DFT results

| crystal | symmetry | system | theory | result |
|---|---|---|---|---|
| Na2ZnSiSe4 | I-4, tetragonal | at a pressure of 2 GPa | CAM-B3LYP | calculated direct band gap 5.951 eV |
| TiNb3S4Se4 | P3m1 | - | r2SCAN | net spin moment 0.20 μB per atom |
| CoPt3Ni3 | Imm2, orthorhombic | - | PBEsol | density of states within about 0.2 eV of the Fermi energy 1.236 states/eV per atom; DOS spin polarization near EF -57.43 %; largest local spin magnetic moment μ_spin 1.921 Bohr magnetons |
| Ru6Co6CuNi3 | Fmm2 | - | BEEF-vdW | calculated band gap Eg 0.00 eV |